| formula | symmetry | system | method | remark | result |
|---|---|---|---|---|---|
| ordered Cd0.75Hg0.25O | Pm-3m, No. 221 | - | DFT-HSE06 | without LO-TO splitting | highest optical phonon frequency at Γ 379 1/cm |
| Cu2SiO4 | I-42d, No. 122 | -0.8% biaxial strain parallel to (001) | DFT-r2SCAN | without LO-TO splitting | highest optical phonon frequency at Γ 895 1/cm |
| CrCdGaF6 | P312, No. 149 | - | DFT-PBEsol | - | magnetic moment 0.33 μB per atom |
| TeSe3O8 | C2, No. 5 | - | DFT-r2SCAN | doubtful | CBM effective mass 1.97 m₀ |
| RuAl3 | C2/c, No. 15 | - | HISS | - | DOS within ~0.2 eV of EF 0.434 states/eV per atom |
| Zn2GeSiAs4 | I-4 | - | SCAN | doubtful: it includes the strain energy of another functional's geometry | formation energy per atom -0.22 eV atom⁻¹ |
| BaSeI | C2/m, No. 12 | - | DFT-r2SCAN | - | highest phonon frequency at q = 0 for the cell used in the calculation 275.4 1/cm |
| LiBSnO4 | I-4, No. 82 | - | DFT-PBEsol | - | formation energy per atom -2.05 eV atom⁻¹ |
| ordered Sc2Hf0.5Ti0.5Ir3 | C2/m, No. 12 | +1% biaxial strain parallel to (100), zero out-of-plane strain | HSEsol | - | theoretical VBM–CBM gap 0.00 eV |
| TiO2-II | Pbcn, No. 60 | -1.2% axial strain in the [010] direction | Buckingham (force field) | - | strain energy 1.061 meV/atom; axial stress under uniaxial loading (tensile positive) -2.862 GPa |
| BaGeAs2O8 | C2/m, No. 12 | -0.5% biaxial strain parallel to (001) | DD-r²SCANH | - | theoretical minimum vertical band gap 7.198 eV |
| SnSiO4 | I-4 | +1.5% biaxial strain in the (001) plane | DFT-HSE06 | - | lattice strain perpendicular to the (001) planes -1.147 % |
| GeSi7 | Cm | -2.4% biaxial strain in the (001) plane | Tersoff (force field) | - | mean atomic volume 19.8 A^3/atom |
| ScInSb2S6 | R3m | -1.5% biaxial strain in the (0001) plane | rMS-RPBEl | - | theoretical VBM–CBM gap 0.61 eV |
| ordered Ga0.5Al0.5N | Pmn21, No. 31 | -1.5% biaxial strain parallel to (001) | PET-OMat-S (machine-learned potential) | - | mean atomic volume 10.9 A^3/atom |
| Hf2TiSb | P4/mmm, No. 123 | - | PET-OMat-S (machine-learned potential) | without LO-TO splitting | highest optical phonon frequency at Γ 195 1/cm |